First-principles data

oxygen-vacancy–nitrogen complex near the interface of an amorphous SiO2 film on amorphous InGaZnO4 (2.2 Å into the amorphous InGaZnO4 from interface 1) was studied in HSE06 (remark: one site in one model), where its M_tot (spin) for charge state +1 equals 0.00 μ_B, its shortest interatomic distance from the N atom to a bonded neighbour, O, charge state +1 equals 1.498 Å and its IAO partial charge on N (charge state +1) equals -0.74 e.

Within HSE06, Nb_Mo defect in a free-standing MoSi2N4 monolayer (remark: such sites, shapes and spins missed their lab check) is found to have a net spin polarization N_↑ − N_↓ in the +1 charge state of 0.0 μ_B, a separation between the Nb atom and its closest neighbour, N, for q = +1 of 2.10 Å, a Bader charge of Nb for the defect in charge state +1 of 2.12 e, a net spin polarization N_↑ − N_↓ in the 0 charge state of 1 μ_B, a separation between the Nb atom and its closest neighbour, N, for q = 0 of 2.10 Å and a Bader charge of Nb for the defect in charge state 0 of 2.11 e.

an N vacancy near the interface of Si3N4 on the polar faces of GaN (4.0 Å into the amorphous Si3N4 from interface 2, the N face, (000-1), of GaN against Si3N4, at a site bonded to 3 Si) was studied in HSE06 (remark: one site in one model), where its M_tot (spin) for charge state +1 equals 0.00 μ_B and its shortest Si-Si distance across the vacancy in charge state +1 equals 2.57 Å.

Within HSE06, hafnium interstitial near the interface between monoclinic HfO2(001) and amorphous SiO2 (1.1 Å into the amorphous SiO2 from interface 2, bonded to 5 O at charge +4, bonded to 6 O at charge -2) (remark: one site in one model; the defect moves or rebonds away from this site) is found to have a M_tot (spin) for charge state +4 of 0.00 μ_B, a shortest interatomic distance from the Hf atom to a bonded neighbour, O, charge state +4 of 1.912 Å and an IAO partial charge on Hf (charge state +4) of 1.69 e.

Bi adatom on a freestanding 1T-phase PtSe2 monolayer was studied in HSE06 (remark: such sites, shapes and spins missed their lab check), where its net spin polarization N_↑ − N_↓ in the +1 charge state equals 0.0 μ_B, its separation between the Bi atom and its closest neighbour, Pt, for q = +1 equals 2.66 Å, its Bi atom height h relative to the outer atomic plane of the sheet at charge +1 equals 1.28 Å, its Bader charge of Bi for the defect in charge state +1 equals 0.96 e, its net spin polarization N_↑ − N_↓ in the 0 charge state equals 1 μ_B and its separation between the Bi atom and its closest neighbour, Se, for q = 0 equals 2.63 Å.

a Si vacancy with added 3 H near the interface of SiO2 on the polar faces of 4H-SiC (3.2 Å into the 4H-SiC from interface 1, the Si face, (0001), of 4H-SiC against SiO2) was studied in HSE06 (remark: one site in one model), where its M_tot (spin) for charge state +1 equals 0.00 μ_B.

a near-interface Si vacancy in a pseudomorphic Si0.75Ge0.25/Si(001) heterostructure (0.7 Å into the Si from interface 1, at a site bonded to 4 Si) was studied in HSE06 (remark: one site in one model), where its M_tot (spin) for charge state -2 equals 0.00 μ_B and its shortest Si-Si distance across the vacancy in charge state -2 equals 2.57 Å.

Within HSE06, an O vacancy with added 2 H near the interface of amorphous Al2O3 on amorphous InGaZn4O7 (0.2 Å into the amorphous InGaZn4O7 from interface 2) (remark: one site in one model) is found to have a M_tot (spin) for charge state +1 of 1 μ_B and a largest atomic Hirshfeld spin population, on In, charge state +1 of 0.33 μ_B.

Within HSE06, near-interfacial V_O in an amorphous HfO2/Al2O3 bilayer, both layers amorphous (1.7 Å into the amorphous HfO2 from interface 2, at a site bonded to 1 Al + 2 Hf) (remark: one site in one model) is found to have a M_tot (spin) for charge state 0 of 0.00 μ_B and a smallest Al-Hf spacing across the vacancy for defect charge 0 of 3.03 Å.

Within HSE06, an adatom of H on free-standing monolayer PdS2 (pentagonal) (remark: such sites, shapes and spins missed their lab check) is found to have a net spin polarization N_↑ − N_↓ in the +1 charge state of 0.0 μ_B, a separation between the H atom and its closest neighbour, S, for q = +1 of 1.35 Å, a H atom height h relative to the outer atomic plane of the sheet at charge +1 of 1.05 Å, a Bader charge of H for the defect in charge state +1 of 0.07 e, a net spin polarization N_↑ − N_↓ in the 0 charge state of 1 μ_B and a separation between the H atom and its closest neighbour, S, for q = 0 of 1.35 Å.

Cr substituting for Mo adjacent to V_Te in free-standing monolayer 2H-MoTe2 was studied in HSE06 (remark: may be a broken-symmetry spin state; such sites, shapes and spins missed their lab check), where its net spin polarization N_↑ − N_↓ in the +1 charge state equals 3 μ_B, its net spin polarization N_↑ − N_↓ in the 0 charge state equals 2 μ_B and its net spin polarization N_↑ − N_↓ in the -2 charge state equals 4 μ_B.

Within HSE06, an As dangling bond (back-bonded to two Ga and one In) with added F near the Al2O3/In0.5Ga0.5As(110) interface (1.0 Å into the In0.5Ga0.5As from interface 2, the lower (110) face of In0.5Ga0.5As against Al2O3) (remark: one site in one model; the passivant doesn't stay bonded at the defect; the defect moves or rebonds away from this site; its depth differs with its charge) is found to have a M_tot (spin) for charge state -1 of 1 μ_B, a shortest interatomic distance from the F atom to a bonded neighbour, Ga, charge state -1 of 1.906 Å, an IAO partial charge on F (charge state -1) of -0.55 e and a largest atomic Hirshfeld spin population, on As, charge state -1 of 0.62 μ_B.

an isolated N atom on suspended pristine monolayer h-BN (where it lands) was studied in RPBE-D3(0) on r2SCAN+rVV10 geometries, where its total magnetic moment μ_tot (spin contribution) equals 1 μ_B.

Within r2SCAN, an added magnesium atom in amorphous SiOₓ at x = 1.5 (charge 0, mean over cells) (remark: the glass is a bond-switching model; charge or spin leaves the guest in some cells; an electronic state is unsure) is found to have a transition-state total magnetic moment for migration of 0 μ_B, a nearest-neighbor distance of Mg at the transition state of migration of 2.17 Å and a glass strain energy at the top of the migration barrier of 1.91 eV.

Within HSE06, O_i near the a-Al2O3/a-InGa3Zn2O8 interface (2.9 Å into the amorphous Al2O3 from interface 2, bonded to 2 O at charge +2, bonded to 3 Al at charge -2) (remark: one site in one model) is found to have a M_tot (spin) for charge state +1 of 1 μ_B, a shortest bond distance from the O atom, to a neighboring O, charge state +1 of 1.301 Å, an IAO partial charge on O (charge state +1) of -0.12 e and a largest atomic Hirshfeld spin population, on O, charge state +1 of 0.54 μ_B.

oxygen-vacancy–hydrogen complex near the interface of an amorphous HfO2 film on amorphous InGa3Zn2O8 (1.0 Å into the amorphous HfO2 from interface 1) was studied in HSE06 (remark: one site in one model; the passivant doesn't stay bonded at the defect), where its M_tot (spin) for charge state +3 equals 0.00 μ_B, its shortest interatomic distance from the H atom to a bonded neighbour, O, charge state +3 equals 0.979 Å and its IAO partial charge on H (charge state +3) equals 0.39 e.

Within HSE06, a Si dangling bond (backed by three Si, a centre of the Pb family) near the interface of Si4O5N2/Si(001) (0.9 Å into the Si from interface 1) (remark: one site in one model) is found to have a M_tot (spin) for charge state +1 of 0.00 μ_B, a shortest bond distance from the Si atom, to a neighboring Si, charge state +1 of 2.293 Å and an IAO partial charge on Si (charge state +1) of 0.20 e.

Within HSE06, C on Si's site with added H near the interface of HfO2/SiO2 on Si0.75Ge0.25(001) strained to Si (3.1 Å into the Si0.75Ge0.25 from interface 1, the upper (001) face of Si0.75Ge0.25 against SiO2) (remark: one site in one model) is found to have a M_tot (spin) for charge state 0 of 1 μ_B and a largest atomic Hirshfeld spin population, on Si, charge state 0 of 0.46 μ_B.

an O vacancy with 2 of its neighboring O swapped for 2 N, near the a-Al2O3/a-InGaZnO4 interface (1.2 Å into the amorphous Al2O3 from interface 1) was studied in HSE06 (remark: one site in one model), where its M_tot (spin) for charge state +4 equals 2 μ_B and its largest atomic Hirshfeld spin population, on N, charge state +4 equals 1.32 μ_B.

Within HSE06, a Si dangling bond (backed by two Si and one O) with added Cl near the interface of Al2O3 on Si(001) (0.6 Å into the Si from interface 2, the lower (001) face of Si against Al2O3) (remark: one site in one model) is found to have a M_tot (spin) for charge state 0 of 0.00 μ_B, a shortest interatomic distance from the Cl atom to a bonded neighbour, Si, charge state 0 of 2.146 Å and an IAO partial charge on Cl (charge state 0) of -0.19 e.

Within HSE06+D3(BJ), a near-interface O dangling-bond defect (O bonded to two Al) with additional H in a-Al2O3/monolayer MoS2 (2.1 Å into the amorphous Al2O3 from interface 2) (remark: one site in one model) is found to have a M_tot (spin) for charge state 0 of 0.00 μ_B.

an interstitial Au impurity in a-Si:H with hydrogen concentration of 10 at.% (charge 0, mean over cells) was studied in r2SCAN (remark: a learned potential made the glass; charge or spin leaves the guest in some cells), where its total magnetic moment in the initial state of migration equals 1 μ_B, its shortest interatomic distance to Au in the initial state of migration equals 2.28 Å and its strain energy of the glass in the initial state of migration equals 0.81 eV.

Within HSE06, F adatom on a freestanding 1T-phase HfS2 monolayer (remark: such sites, shapes and spins missed their lab check) is found to have a net spin polarization N_↑ − N_↓ in the +1 charge state of 0.0 μ_B, a separation between the F atom and its closest neighbour, S, for q = +1 of 1.59 Å, a F atom height h relative to the outer atomic plane of the sheet at charge +1 of 1.47 Å, a Bader charge of F for the defect in charge state +1 of -0.66 e, a net spin polarization N_↑ − N_↓ in the -1 charge state of 0.0 μ_B and a separation between the F atom and its closest neighbour, Hf, for q = -1 of 1.92 Å.

interstitial H near the Si(110)/SiO2 interface (0.1 Å into the Si from interface 2, bonded to 2 Si at charge +1, bonded to 1 Si at charge -1) was studied in HSE06 (remark: one site in one model; its depth differs with its charge), where its M_tot (spin) for charge state +1 equals 0.00 μ_B, its shortest interatomic distance from the H atom to a bonded neighbour, Si, charge state +1 equals 1.583 Å and its IAO partial charge on H (charge state +1) equals -0.16 e.